{"compound": "α-cristobalite SiO2(101) with 4.9 single silanols per nm²", "system": "reaction O-SiH(NMe2)2* + O3 → O-Si(NMe2)2(OOOH)* (oxidant's insertion; following O-H* + SiH(NMe2)3 → O-SiH(NMe2)2* + HNMe2; the grafted Si is bonded to one O of the surface), 1.63 nm² cell", "method": "HSE06-D3(BJ)//r2SCAN+rVV10", "remark": "not checked against measurements; one determinant describes ozone poorly", "E_a from the adsorbed state [eV]": 0.29, "relative energy of the transition state (zero = separated reactants) [eV]": 0.03, "reverse reaction barrier [eV]": 3.76}
{"compound": "Cl/Si(100)-(2×1) at one Cl per dimer atom", "system": "reaction B2H6 → B2H5* + H* (opening one of the surface's Si-Si bonds), 1.18 nm² surface unit cell", "method": "rev-vdW-DF2//r2SCAN+rVV10", "remark": "r2SCAN+rVV10 missed its lab check on barriers", "activation barrier relative to the adsorbed state [eV]": 2.50, "ΔE_TS (vs. separated reactants) [eV]": 2.32}